Simulation summary

Calculations on a Ga atom (bonded to 5 O at 1.81 to 2.30 Å) (the lower in coupling of 2 such) in amorphous-phase Ga2O3 (defect-free, quenched sample 1) with r2SCAN with semicore states (remark: such values missed their lab check; a learned potential made the glass) yield a C_Q(⁷¹Ga) of -26.1 MHz.